Calculated properties

According to BEEF-vdW, on RPBE's structures, the (001) surface of Sc5Sb4Se (space group I4/m) (slab: large) has an energy of adsorption E_ad of oxygen at the BEEF-vdW level of -0.43 eV.
According to BEEF-vdW, on RPBE's structures, Mn1 Pt1 Zn2(110) (space group Fm-3m) (slab: large) has an energy of adsorption E_ad of oxygen at the BEEF-vdW level of -0.45 eV.